DFT results

crystal	symmetry	case	theory	remark	result
Ta3W2Ru intermetallic	Cmmm	-	DFT (PBEsol)	-	mass per unit volume 17.27 g/cc; average nearest-neighbor distance ⟨dNN⟩ 2.751 Å; unit-cell parameter a 4.511 Å; b-axis lattice constant 13.53 Å; c-axis lattice parameter 6.375 Å; avg. NN distance at the Ru site (8 neighbors) 2.758 Å
Fe4Pt6CoNi intermetallic	P4/mmm	pressurized to 2 GPa	DFT (PBEsol)	-	density of states within about 0.4 eV of the Fermi energy 1.025 states/eV per atom; spin polarisation in the vicinity of the Fermi level -30.57 %; maximum local spin moment 2.869 μ_B
Nb2CrMn3Ni6 intermetallic	C2/m	-	DFT (LDA)	doubtful	net spin moment 0.35 μB per atom
barium osmium fluoride BaOsF6	R-3m	pressurized to 2.5 GPa	r2SCAN+D3(BJ)-ATM	-	net spin moment 0.25 μB per atom